Computed values

formula & space group & case & functional & result \\
\hline
BaSbAs & P2$_1$/m, No. 11 & -0.5% uniaxial strain along [001] & r2SCAN meta-GGA & calculated bandgap 0.0 eV \\
CoNi$_3$ & P4/nmm, No. 129 & - & EAM (force field) & mean atomic volume 11 A^3/atom \\